Compound	Space group	Method	Index of refraction at 589 nm for light polarized perpendicular to the c-axis	Refractive index along the c axis at 589 nm
Na2BaMnF6	R3	r2SCAN+U shifted to the HSE06 gap	1.46	1.45